Calculated properties

ErNiC2 in Amm2, No. 38 by DFT-r2SCAN -> heat of formation -0.46 eV per atom
K2Ag2Mg3Br10 in C2/m, No. 12 by r²SCAN+rVV10 -> heat of formation -1.45 eV per atom
rhombohedral BaCeO3 in R-3c by DFT-r2SCAN -> heat of formation -3.42 eV per atom [measured: BaCeO3 (Pnma): formation enthalpy -1686.5 kJ/mol (298.15 K, calorimetry)]
Zr5C4N in R-3m, No. 166 by DFT-r2SCAN -> heat of formation -1.22 eV per atom
MgTiW3N6 in P-31m, No. 162 by DFT-HSE06 -> heat of formation -0.91 eV per atom
CsLuTh3As5 in R3m, No. 160 by DFT-PBE -> heat of formation -1.20 eV per atom
corundum iridium(III) oxide by DFT-r2SCAN -> heat of formation -0.48 eV per atom
Zn2SnS4 in I-4, No. 82 by r²SCAN+rVV10 -> heat of formation -0.73 eV per atom
ZrTeSe in P21/m, No. 11 by optB86b-vdW -> heat of formation -1.12 eV per atom
K2H7F9 in P1 by r²SCAN+rVV10 -> heat of formation -2.05 eV per atom
CePdBi in P63/mmc, No. 194 by r²SCAN+rVV10 -> heat of formation -0.92 eV per atom
WMoB6 in R3m, No. 160 by DFT-r2SCAN -> heat of formation -0.33 eV per atom
Zr8Pt8Au8O in Pm, No. 6, spin-paired calculation by DFT-r2SCAN -> heat of formation -0.94 eV per atom
magnesium gallate (MgGa2O4) in R3m, No. 160 by DFT-r2SCAN -> heat of formation -2.36 eV per atom
ZrZn2Al in P4/mmm, No. 123 by DFT-r2SCAN -> heat of formation -0.43 eV per atom
CaAl2GeO6 in C2, No. 5 by DFT-r2SCAN -> heat of formation -2.91 eV per atom
CsIrGe in Cmcm, No. 63 by DFT-r2SCAN -> heat of formation -0.34 eV per atom
NbNi2Si2 in I4/mmm, No. 139 by DFT-r2SCAN -> heat of formation -0.60 eV per atom
BaLaGa in Pmmn by r²SCAN+rVV10 -> heat of formation -0.43 eV per atom
YMoC in C2/m by DFT-r2SCAN -> heat of formation -0.23 eV per atom
CaSm4Pd2Sb in I4/mcm, No. 140 by DFT-r2SCAN -> heat of formation -0.83 eV per atom
TlCuSc2Se4 in R3m by r²SCANh -> heat of formation -1.42 eV per atom
SrNiSn2 in Cmcm by DFT-PBE -> heat of formation -0.48 eV per atom
LaTeBr in Pnma by DFT-r2SCAN -> heat of formation -2.06 eV per atom